Simulation summary

Compound; Symmetry; Case; Method; Remark; Result; observed
hcp In; P6₃/mmc; -; WC; -; "D(E) averaged from about 0.2 eV below to about 0.2 eV above EF 0.480 states/eV per atom; mean Fermi velocity ⟨vF⟩ 12.99 10⁵ m/s"; -
cubic perovskite SrFeO3; Pm-3m; +4.5% uniaxial strain along [001]; LDA+U; -; "D(E) averaged from about 0.2 eV below to about 0.2 eV above EF 0.268 states/eV per atom; spin polarisation near the Fermi level 15.08 %; highest spin moment of any atom 3.819 μB; energy difference ΔE with respect to the unstrained lattice 13.85 meV atom⁻¹; tension-positive uniaxial stress 8.965 GPa"; unstrained SrFeO3 (cubic perovskite, Pm-3m): ordered moment = 2.7 μB (for Fe, 77 K, stoichiometric, helical order)
Cu3Rh; P63/mmc; -; WC; -; D(E) averaged from about 0.2 eV below to about 0.2 eV above EF 0.851 states/eV per atom; -
CaLaRh₂; P4/mmm; -; HSE03+SOC; doubtful; "D(E) averaged from about 0.2 eV below to about 0.2 eV above EF 0.409 states/eV per atom; mean Fermi velocity ⟨vF⟩ 5.177 10⁵ m/s"; -
ZrVBi; I4/mmm; -; DFT-HSE06; -; "D(E) averaged from about 0.2 eV below to about 0.2 eV above EF 0.239 states/eV per atom; spin polarisation near the Fermi level -9.01 %; highest spin moment of any atom 1.022 μB"; -
Ta₄ZnC₂S; P-6m2; -; DFT-PBEsol; -; "D(E) averaged from about 0.2 eV below to about 0.2 eV above EF 0.440 states/eV per atom; Hill-averaged shear modulus GH 117.9 GPa; Hill Young's modulus EH 296.8 GPa; elastic constant C11 369.1 GPa; elastic constant C12 97.46 GPa; elastic constant C13 156.0 GPa"; -
TaRhNiLi; I-4m2; on the lattice of TaRhNiCu; r2SCAN+rVV10; -; "D(E) averaged from about 0.2 eV below to about 0.2 eV above EF 0.513 states/eV per atom; mean Fermi velocity ⟨vF⟩ 4.544 10⁵ m/s; highest spin moment of any atom 0.000 μB"; -
ZrVS₃Se; P3m1; -; rVV10; -; "D(E) averaged from about 0.2 eV below to about 0.2 eV above EF 0.341 states/eV per atom; spin polarisation near the Fermi level 84.29 %; Hill-averaged shear modulus GH 22.99 GPa; Hill Young's modulus EH 57.73 GPa; elastic constant C11 115.5 GPa; elastic constant C12 35.48 GPa"; -
ReNiB₂; Amm2; -; DFT-r2SCAN; -; "D(E) averaged from about 0.2 eV below to about 0.2 eV above EF 0.289 states/eV per atom; mean Fermi velocity ⟨vF⟩ 4.082 10⁵ m/s"; -
Nb₂Mo₄CuPt; Pmmm; -; DFT (LDA); -; D(E) averaged from about 0.2 eV below to about 0.2 eV above EF 1.095 states/eV per atom; -
AgInSe2; P3m1; -; DFT-PBEsol; -; "D(E) averaged from about 0.2 eV below to about 0.2 eV above EF 0.181 states/eV per atom; Hill-averaged shear modulus GH 9.97 GPa; Hill Young's modulus EH 28.08 GPa; elastic constant C11 67.51 GPa; elastic constant C12 51.39 GPa; elastic constant C13 36.21 GPa"; -
NbVN; P31m; -; r2SCAN+rVV10; -; D(E) averaged from about 0.2 eV below to about 0.2 eV above EF 0.425 states/eV per atom; -
SrMg₂Sn₂; I4/mmm; +2.4% strain along the [110] axis, no transverse cell relaxation; DFT-r2SCAN; -; "D(E) averaged from about 0.2 eV below to about 0.2 eV above EF 0.273 states/eV per atom; energy difference ΔE with respect to the unstrained lattice 3.119 meV atom⁻¹; tension-positive uniaxial stress 1.446 GPa"; -
BaSrMg; F-43m; -; DFT-PBEsol; -; "D(E) averaged from about 0.2 eV below to about 0.2 eV above EF 1.609 states/eV per atom; mean Fermi velocity ⟨vF⟩ 2.613 10⁵ m/s; Hill-averaged shear modulus GH 3.53 GPa; Hill Young's modulus EH 9.71 GPa; elastic constant C11 20.24 GPa; elastic constant C12 9.07 GPa"; -
ScNi4Ag; F-43m; on the lattice of NdNi4Ag; DFT (LDA); -; D(E) averaged from about 0.2 eV below to about 0.2 eV above EF 1.161 states/eV per atom; -
CrSnO₂; P6₃/mmc; ε_biax = +1.5% in the (11-20) plane; DFT (LDA); doubtful: the average over energy may be far from the value at the Fermi level itself, and can even change the other way; "D(E) averaged from about 0.2 eV below to about 0.2 eV above EF 0.169 states/eV per atom; spin polarisation near the Fermi level 42.49 %"; -
Ni2CuSi; I4/mmm; -; MVS; -; "D(E) averaged from about 0.2 eV below to about 0.2 eV above EF 0.521 states/eV per atom; mean Fermi velocity ⟨vF⟩ 5.244 10⁵ m/s"; -
AuGeP; R3m; -; DFT-PBEsol; -; "D(E) averaged from about 0.2 eV below to about 0.2 eV above EF 0.379 states/eV per atom; mean Fermi velocity ⟨vF⟩ 9.674 10⁵ m/s"; -
Hf₅Pt₃; P-4m2; -; DFT-r2SCAN; -; D(E) averaged from about 0.2 eV below to about 0.2 eV above EF 0.662 states/eV per atom; -
W2V2CN3; Cmmm; on the lattice of Ti2V2CN3; optPBE-vdW; -; D(E) averaged from about 0.2 eV below to about 0.2 eV above EF 0.722 states/eV per atom; -
Hf₃S₂SeTe₃; R3; ε_biax = -3% in the (0001) plane, all other strains zero; mBEEF; -; D(E) averaged from about 0.2 eV below to about 0.2 eV above EF 0.234 states/eV per atom; -
TiRuGa; Imma; -; DFT-r2SCAN; -; "D(E) averaged from about 0.2 eV below to about 0.2 eV above EF 1.064 states/eV per atom; polarization-averaged intraband plasma energy 3.519 eV; ρ × λ (directional average) 10.61 10⁻¹⁶ Ω m²"; -
Ta₄V₃; P6/mmm; -; DFT (LDA); -; D(E) averaged from about 0.2 eV below to about 0.2 eV above EF 1.052 states/eV per atom; -
Y₂LuInO; P4/mmm; -; HSEsol; -; D(E) averaged from about 0.2 eV below to about 0.2 eV above EF 0.556 states/eV per atom; -